{"compound": "CsPbVBr6", "space_group": "C2", "method": "r2SCAN+U+rVV10", "sizes of spin moments (with spin-orbit coupling, V) [μB]": 1.86, "net spin moment (with spin-orbit coupling) [μB per formula unit]": 2.00}
{"compound": "Tl2AuBr5", "space_group": "C2/m", "method": "r2SCAN+rVV10", "band centre from the valence band top (filled shells, Br 4p) [eV]": -1.82}
{"compound": "CuSc6Se5", "space_group": "C2/m", "method": "r2SCAN meta-GGA", "elastic constant (C11) [GPa]": 144, "elastic constant (C12) [GPa]": 40.7, "elastic constant (C13) [GPa]": 51.2, "elastic constant (C22) [GPa]": 145, "elastic constant (C23) [GPa]": 52.0, "elastic constant (C33) [GPa]": 134}
{"compound": "Rb2KTmF6", "space_group": "C2/m", "method": "r2SCAN meta-GGA", "distance to the next valence band [eV]": 0.00}
{"compound": "MgZr4In", "space_group": "Cmmm", "method": "r2SCAN meta-GGA", "wavelength (dip in reflectance) [nm]": 400, "reflectance (dip in reflectance) [%]": 48}
{"compound": "NaScCrCl6", "space_group": "C2/c", "method": "r2SCAN+U+rVV10 shifted to the HSE06 gap", "refractive index at long wavelengths": 1.76, "electronic permittivity": 3.11, "refractive index at 589 nm": 1.79, "birefringence at long wavelengths": 0.058, "birefringence at 589 nm": 0.067, "Abbe number": 33}
{"compound": "Y2GaAlC", "space_group": "P4/mmm", "method": "r2SCAN meta-GGA", "shear modulus [GPa]": 73.1, "Young's modulus [GPa]": 176, "Poisson ratio": 0.20, "density [g/cm³]": 4.94, "hydrostatic bulk modulus [GPa]": 96.8, "universal anisotropy index": 0.31}
{"compound": "Nb6PdPt", "space_group": "Pm-3", "method": "r2SCAN meta-GGA", "bulk modulus [GPa]": 206}
{"compound": "La3Au2N", "space_group": "Cmcm", "method": "r2SCAN meta-GGA", "interband ε2 (3 eV)": 5.3, "interband ε2 (5 eV)": 8.2}
{"compound": "Zr3RhIrIn3", "space_group": "P-6", "system": "193Ir Mössbauer spectrum", "method": "r2SCAN meta-GGA", "isomer shift against Ir metal (Ir) [mm/s]": 1.75}
{"compound": "Ce6Mg23P", "space_group": "Fm-3m", "method": "r2SCAN meta-GGA", "interband ε2 (0.5 eV)": 94, "interband ε2 (0.75 eV)": 74, "interband ε2 (1 eV)": 53, "interband ε2 (1.25 eV)": 38, "interband ε2 (1.5 eV)": 28, "interband ε2 (2 eV)": 16}
{"compound": "LaPd2ZnGa", "space_group": "I-4m2", "method": "r2SCAN meta-GGA", "interband ε2 (0.5 eV)": 91, "interband ε2 (0.75 eV)": 45, "interband ε2 (1 eV)": 32, "interband ε2 (1.25 eV)": 26, "interband ε2 (1.5 eV)": 17, "interband ε2 (2 eV)": 11}
{"compound": "Zr2TiIr2In3", "space_group": "Amm2", "method": "r2SCAN meta-GGA", "interband ε2 (3 eV)": 17, "interband ε2 (5 eV)": 11}
{"compound": "YTaON2", "space_group": "Pnma", "method": "r2SCAN meta-GGA", "energy above hull [meV/atom]": 51, "cohesive energy [eV/atom]": 7.10, "density [g/cm³]": 8.51, "formation energy with spin-orbit coupling [eV/atom]": -2.195}
{"compound": "Mn5Fe4O12", "space_group": "P-1", "method": "r2SCAN+U", "nearest neighbours (Mn–O) [Å]": 1.94, "nearest neighbours (Fe–O) [Å]": 1.99}
{"compound": "NaNbO2", "space_group": "P63/mmc", "method": "HSE06 hybrid DFT", "calculated least direct gap [eV]": 2.41, "calculated band gap with spin-orbit coupling [eV]": 2.26}